| crystal | symmetry | system | theory | remark | result | experiment |
|---|---|---|---|---|---|---|
| Pb2GeSTe2 | P3m1 | - | GLLB-SC | - | mean electron effective mass 0.16 m_e | - |
| YInN2 | R-3m | - | GW (G0W0 from PBE) | - | calculated smallest direct gap 2.307 eV | - |
| ordered Ge₀.₁Si₀.₉ | #160 | - | PBEsol | - | hole mass (harmonic mean over directions) 0.206 m_e | - |
| Pt₃CoHf₂Si₄ | #115 | +3% biaxial strain in the (001) plane | PBE | - | volume 16 Å³/atom | - |
| α-Zr | - | +1% biaxial strain in the (10-10) plane | PBE | - | lowest optical phonon at the zone centre (negative if imaginary) 74.40 cm⁻¹ | - |
| Al₂GaN₃ | #156 | - | SevenNet-0 (machine-learned potential) | - | volume 11 Å³/atom | - |
| BiAuNH | #160 | - | rev-vdW-DF2 | - | formation energy 0.6 eV/atom | - |
| AgPdAu₂ | #216 | - | r2SCAN | - | lowest optical phonon at the zone centre (negative if imaginary) 99.90 cm⁻¹ | - |
| MoTiGe₂Si₂ | #5 | +1.2% biaxial strain in the (100) plane | PBEsol | - | lattice constant a 4.756 Å; lattice constant b 8.472 Å; lattice constant c 4.985 Å; density 6.538 g/cm³; mean distance to the nearest neighbour 2.561 Å; shortest distance from Ti to its first shell of neighbours 2.585 Å | - |
| Fe6PtAg | P4/mmm | - | PBEsol | - | formation energy 0.2 eV/atom | - |
| CuAuTl₂O₂ | #12 | - | PBEsol | - | hole mass (harmonic mean over directions) 0.988 m_e; shear modulus (Hill average) 4.21 GPa; Young's modulus (Hill average) 11.84 GPa; Poisson's ratio (Hill average) 0.405; longitudinal speed of sound in a polycrystal 1.701 km/s | - |
| SrAlP | P4/nmm | - | PBEsol | without LO-TO splitting | highest zone-center phonon frequency 452 cm-1 | - |
| ZnCdMg₂O₄ | #123 | -0.5% biaxial strain in the (100) plane | PW91 | - | lowest optical phonon at the zone centre (negative if imaginary) 99.72 cm⁻¹ | - |
| ZrHfGe₂O₈ | #38 | - | HSE06 | - | calculated band gap 2.6 eV | - |
| W2Re2S3Te5 | Pm | - | r2SCAN+rVV10 | - | density of states within about 0.4 eV of the Fermi level 0.366 states/eV per atom | - |
| Y₂Cl₃ | #12 | +3.6% biaxial strain in the (001) plane | AM05 | - | mean electron effective mass 2.41 m_e | - |
| LiSbSe₂ | #8 | +3% biaxial strain in the (001) plane | GW (G0W0 from PBE) | doubtful: the step to a band edge, which was taken from another method's bands, may not hold here | calculated smallest direct gap 0.387 eV | - |
| Al₂LuLaO₆ | #123 | at 4.5 GPa | PBE | doubtful | hole mass (harmonic mean over directions) 0.892 m_e | - |
| NbTaLi₂O₆ | #146 | +1% biaxial strain in the (0001) plane | PBEsol | - | lattice constant a 5.189 Å; lattice constant c 13.71 Å; density 5.978 g/cm³; mean distance to the nearest neighbour 1.940 Å; shortest distance from Li to its first shell of neighbours 2.065 Å; longest distance from Li to its first shell of neighbours 2.292 Å | - |
| CdSnO2 | P4mm | on the lattice of MgSnO2 | PBE+D3(BJ) | - | calculated band gap 0.4 eV | - |
| TiO₂ | #154 | +1.6% uniaxial strain along [1-100] | PBEsol+U | - | mean electron effective mass 1.40 m_e | unstrained TiO2 (anatase, I41/amd): electron mass 1 m_e (single crystal) |
| Ni2AlAs | Pmc21 | +2% biaxial strain in the (100) plane | PBE | - | calculated band gap 0.0 eV | - |
| CuBaSeF | #129 | - | PET-MAD-S 1.6 (machine-learned potential) | - | volume 20 Å³/atom | - |
| Ge3Sn | P-4m2 | +1% biaxial strain in the (100) plane | LDA | - | volume 26 Å³/atom | - |
| ZnHgSSe | #160 | -1.5% biaxial strain in the (0001) plane | LDA | doubtful: the gap is so narrow that the bands may be crossed or inverted | calculated band gap 0.1 eV | - |
| delta2-MoN | - | +4.5% shear strain between [0001] and [11-20] | PW91 | - | density of states within about 0.2 eV of the Fermi level 0.494 states/eV per atom; mean Fermi velocity 6.526 10⁵ m/s; energy relative to the unstrained cell 16.77 meV/atom; shear stress 11.78 GPa | - |
| SiCO₄ | #3 | +1.5% biaxial strain in the (001) plane | PBEsol | - | volume 10 Å³/atom | - |
| Ni₃CoTi₂Si₆ | #38 | - | PBE | - | formation energy -0.4 eV/atom | - |
| W3Ge2Si4 | Cm | - | optB86b-vdW | doubtful | density of states within about 0.2 eV of the Fermi level 0.114 states/eV per atom | - |
| Na₂O | #224 | - | PBEsol | - | mean electron effective mass 0.23 m_e | - |
| AlGa₂In₂As₅ | #160 | +2.4% shear strain between [11-20] and [1-100] | PBEsol | - | mean distance to the nearest neighbour 2.483 Å; shortest distance from Al to its first shell of neighbours 2.445 Å; longest distance from Al to its first shell of neighbours 2.510 Å | - |
| In₂AgKTe₄ | #82 | - | LDA | - | calculated band gap 0.3 eV | - |